First-principles data

1. Ba2CuTeO6 [C2/m]: r2SCAN+U (remark: the highest of several in any direction; with HSE06's ε∞) longitudinal optical phonon frequency at the Γ point 736 cm^-1